PBEsol+DMFT gives hexagonal W<sub>3</sub>NbSe<sub>8</sub> (P-6m2) a computed electronic band gap of 0.0 eV.
HSE06+D3 gives Zr5SSe9 (P3m1) (-2% biaxial strain in the (0001) plane) a computed electronic band gap of 0.7 eV.
HISS predicts that a two-dimensional (2D) nanosheet of YI<sub>3</sub> (same cell size and shape as NpI<sub>3</sub>) has a computed electronic band gap of 3.3 eV.
DFT-HSE06 gives tetragonal Sc<sub>5</sub>HfLi<sub>4</sub> (P4/mmm) a computed electronic band gap of 0.0 eV.